{"compound": "monoclinic Na2CdThS4", "space_group": "#10", "method": "DFT-r2SCAN", "me* along [101] [m0]": 0.70, "effective electron mass in the b direction [m0]": 0.77, "me* (3° from [10−1]) [m0]": 7.5}
{"compound": "γ-NH4Br", "space_group": "P4/nmm", "method": "r²SCAN+rVV10", "electron mass m* in the basal (ab) plane [m0]": 0.34, "c-axis electron effective mass [m0]": 0.36}